Simulation summary

r²SCAN gives an O atom (bonded to 1 Ga and 2 Zn; 3.44 Å from the defect) at an O vacancy holding two H (charge 0; as two H on metals; the missing O was bonded to 1 Ga and 2 Zn; nearest metals Zn at 1.5 Å, Zn at 2.7 Å, Zn at 2.8 Å, Zn at 3.5 Å and Ga at 3.5 Å) in amorphous InGaZnO₄ (remark: such values missed their lab check; a learned potential made the glass; the structure isn't a minimum in HSE06; includes a lasting rearrangement of the glass) a ¹⁷O quadrupolar coupling constant C_Q of 4.34 MHz and a quadrupole asymmetry parameter η of 0.34.